Computed values

- Sn on B's site beside O on N's site in free-standing monolayer h-BN: dielectric-dependent range-separated hybrid r2SCAN (remark: such values missed their lab check) transition level above valence band (+1/0) 0.71 eV, transition level relative to the vacuum level (+1/0) -7.14 eV, transition level above valence band (0/-1) 6.37 eV, transition level relative to the vacuum level (0/-1) -1.48 eV